Calculated properties

Crystal  Space group  Functional  Result
half-Heusler MnPdSb  -  DFT-r2SCAN  nearest neighbours (Mn–Pd) 2.69 Å; nearest neighbours (Pd–Sb) 2.69 Å
Au2MnGe  No. 51  DFT-r2SCAN  quadrupole coupling size (Ge) 29.6 MHz; highest NQR line (Ge) 4.62 MHz
MnFe6B2  No. 71  DFT-r2SCAN  log moment slope with log volume 0.75; hydrostatic bulk modulus 168 GPa
Ta3W(PO4)6  R3  r2SCAN+U  site moments (W) 1.51 μB
Ba2CuAgSb2  No. 187  r2SCAN+rVV10 shifted to the HSE06 gap  refractive index at 589 nm (across c) 4.89; refractive index at 589 nm (along c) 4.37
CaAl11  No. 141  DFT-r2SCAN  field gradient Vzz (Ca) 0.40 ×10²¹ V/m²; field gradient's asymmetry (Ca) 0.00; quadrupole coupling size (Ca) 0.393 MHz; highest NQR line (Ca) 0.084 MHz
Rh3In2Sn2  No. 166  DFT-r2SCAN  elastic constant (C11) 209 GPa; elastic constant (C12) 106 GPa; elastic constant (C13) 99.9 GPa; elastic constant (C33) 190 GPa; elastic constant (C44) 55.6 GPa; elastic constant (C14) 11.3 GPa
CoFeS2  Aem2  DFT-HSE06  computed band gap 1.90 eV